DFT results

We ran ωB97X-D3(BJ) on the gas-phase oxidative addition Pt(CH2CHCH2)2 + CH3OH → PtH(CH2CHCH2)2(CH3O) (remark: a species has a lower, rearranged form) and found that its r(O···H) in the product (cleaved bond) is 2.62 angstrom, its residual O···H Mayer bond order in the product after cleavage of that bond is 0.00, its length of the newly formed Pt–O bond in the product is 2.04 angstrom, its Pt-O Mayer BO (bond formed, product) is 0.62, its length of the newly formed Pt–H bond in the product is 1.57 angstrom and its Pt-H Mayer BO (bond formed, product) is 0.85.

We ran ωB97X-D3(BJ) on the gas-phase oxidative addition Rh(MeCp) + CH3OH → RhH(CH3O)(MeCp) and found that its r(O···H) in the product (cleaved bond) is 2.47 angstrom, its residual O···H Mayer bond order in the product after cleavage of that bond is 0.03, its length of the newly formed Rh–O bond in the product is 1.90 angstrom, its Rh-O Mayer BO (bond formed, product) is 0.77, its length of the newly formed Rh–H bond in the product is 1.56 angstrom and its Rh-H Mayer BO (bond formed, product) is 0.92.